| compound | system | functional | remark | shortest Ge-S distance (Ge with 5 neighbors) [Å] | longest Ge-S distance (Ge with 5 neighbors) [Å] |
|---|---|---|---|---|---|
| SnS-type GeS monolayer | at +4% strain along the armchair axis with the other axis held, uniform polarization reversal at fixed lattice, at the transition state | r²SCAN+rVV10 | not checked against measurements | 2.32 | 3.53 |